Formula, Symmetry, Functional, Atomic volume [A^3/atom]
strontium azide, "Fddd, No. 70", r²SCAN+D4, 14.9